First-principles data

Crystal	Case	Theory	on-site spring constant k$_{min}$ of iron in the most compliant direction [eV/Å²]	on-site force constant of Fe along the intermediate principal axis [eV/Å²]	on-site IFC of Fe (stiffest axis) [eV/Å²]
wurtzite GaN	Fe$_{i}$, defect charge +1, spin magnetic moment 3 μ$_{B}$	PBEsol	9.0	11.9	11.9